Calculated properties

formula  symmetry  case  theory  result
Al4NPAs2  I-42m  -  r2SCAN  atomic volume 18.3 A^3/atom
Tl2YNaCl6  #148  (10-10)-oriented surface, 8.7 Å thick film  HISS  electron affinity 2.36 eV